First-principles data

methylated amorphous SiO2 as a model for SiOCH, with 2.8 Si–CH3 nm⁻² and 1.4 OH nm⁻², reaction O-H* + Ni(dmap)2 → O-Ni(dmap)* + Hdmap (Ni(dmap)2 = bis(1-dimethylamino-2-propoxo)nickel), supercell area of 1.45 nm² by r²SCAN+rVV10 (remark: one patch of a glass that a learned potential made; the slab may have a lower form) -> length of the new Ni-O bond in the product 1.80 Å